Q: What does rev-vdW-DF2 give for the reaction Ti(CH3)Cl2* → TiCl2* + CH3* on Si-terminated C54-TiSi2(111) (remark: this method puts whole depositions too far uphill; a pose that displaces a surface atom is lower)?
A: The reaction energy E_rxn, non-interacting separate adsorbates is -0.49 eV.

Q: What does ωB97X-D3(BJ) give for gaseous MoFCl2⁻ (quintet, anion of: dichlorofluoromolybdenum)?
A: The harmonic frequency ω_1 (of 6 modes, lowest first) is 39 1/cm, the harmonic frequency ω_2 (of 6 modes, lowest first) is 90 1/cm, the harmonic frequency ω_3 (of 6 modes, lowest first) is 117 1/cm, the harmonic frequency ω_4 (of 6 modes, lowest first) is 287 1/cm, the harmonic frequency ω_5 (of 6 modes, lowest first) is 322 1/cm and the harmonic frequency ω_6 (of 6 modes, lowest first) is 565 1/cm.